First-principles data

Formula; System; Theory; Remark; Result
hydroxylated m-HfO₂(1̄11) slab with 2.3 singly coordinated and 2.3 bridge-bonded OH groups per nm² of surface; "surface Hf atom (bonded to 6 O and H; 1.9 Å below the adsorbate-free surface's top heavy atom) beside intact adsorbed B2H6, coverage 0.76 per nm²"; r2SCAN on r2SCAN+rVV10 geometries; at best metastable, as a reacted form is lower; "ground-state q_Bader(Hf) 2.62 e; QTAIM charge of Hf in the presence of the core hole, including the hole's charge 2.75 e"
a-SiO₂ (4.1 Si-CH₃/nm²); Hf atom (bonded to 4 Br, and to 2 O of the surface) of intact adsorbed HfBr4, coverage 0.69 per nm²; r2SCAN on r2SCAN+rVV10 geometries; one small patch, and a learned potential made the glass; "ground-state q_Bader(Hf) 2.29 e; QTAIM charge of Hf in the presence of the core hole, including the hole's charge 2.21 e; screening electrons gained by the adsorbate with the core hole (Bader count, which overstates charge transfer) 0.14"